First-principles data

Calculations on the (110) Hf3GaN surface [Cmcm] (12.7 Å slab) with HISS yield a density of states within about 0.2 eV of the Fermi energy of 0.446 states/eV per atom.
With MACE-MPA-0 (machine-learned potential), we obtain for a neutral Y vacancy in Y2ScN3 [Cmc21] (36-atom cell, from the pure elements) (remark: doubtful) an energy of formation of 7.2 eV.
With PBEsol+DMFT, we obtain for the neutral indium vacancy (site 1 of 2) in MnPt12In3 [P4/mmm] (supercell size: 32 atoms) a maximum PM-phase persistent d-shell moment of 3.877 μB and a largest equal-time local magnetic moment of any d shell of 3.986 μB.
With DFT-r2SCAN, we obtain for a sheet of Sc2PTe2 a density of states within about 0.4 eV of the Fermi energy of 0.453 states/eV per atom.
Calculations on the (001) ZrTiSi surface [I4/mmm] (14.7 Å slab) with DFT-HSE06 (remark: doubtful: it includes the strain energy of another functional's geometry) yield a surface energy σ of 1.8 J/m2.
With DFT (LDA), we obtain for an oxygen substitutional on nitrogen (next to 6 Mo) in TiMo3N4 [P6_3/mmc] (1 out of 16) a density of states within about 0.4 eV of the Fermi energy of 0.467 states/eV per atom.
With TASK, we obtain for the (110) surface of KInSe [Cmcm] (11.8 Å film) a conduction band minimum below the vacuum level of 3.3 eV.
With r2SCAN+D3(BJ), we obtain for a phosphorus substitutional on sulfur (site 2 of 6) in ScAs3S6 [P2_1/m] (1 out of 24) an a of 10.86 Å, a b-axis lattice constant of 3.520 Å, a length of lattice vector c of 11.49 Å, a mean distance between the dopant and its 2 nearest neighbours of 2.367 Å and a ΔV_atom/V_atom of 1.285 %.
Calculations on the (111) Cs2BiF6 surface [Fm-3m] (5.4 Å slab) with DFT-HSE06 yield a calculated E_gap of 0.0 eV.
With DFT-r2SCAN, we obtain for the (110) RhGaSb surface [F-43m] (10.8 Å slab) a surface energy σ of 0.9 J/m2.
With DFT-r2SCAN, we obtain for Y2Ni8SiGe [Immm] a ρ of 7.652 g/cc, an average nearest-neighbor distance ⟨d_NN⟩ of 2.435 Å, an a of 5.019 Å, a b-axis lattice constant of 7.889 Å, a length of lattice vector c of 8.200 Å and an average distance between Si and its 8 nearest neighbours of 2.365 Å.
With r2SCAN+rVV10, we obtain for a manganese substitutional on cobalt in CsCl-type cobalt monosilicide [Pm-3m] (1 out of 16) a density of states within about 0.4 eV of the Fermi energy of 0.248 states/eV per atom, a spin polarization P close to the Fermi level of 1.86 %, a net spin magnetisation per cell of 13.75 μB and a maximum spin magnetic moment on a single atom of 1.016 μB.